First-principles data

Q: What does r²SCAN+rVV10 give for single Mn atom on freestanding 1T-SnS2 monolayer with two S vacancies at nearest sites on opposite faces (remark: this method missed its lab check; a lower state that displaces an atom of the sheet isn't counted)?
A: The E_f at the lowest-energy site (μ_Mn = bulk Mn) is -0.40 eV and the energy change from an adatom on the pristine sheet to the most stable site is -0.58 eV.